Task: estimate the DFT (r2SCAN) result for W in Im-3m (in compression along [111], other stresses relaxed).
Answer: length of the most stretched W–W bond at 10% compressive strain 2.785 Å, length of the most stretched W–W bond at 12% compressive strain 2.795 Å, length of the most stretched W–W bond at 14% compressive strain 2.805 Å and length of the most stretched W–W bond at 16% compressive strain 2.817 Å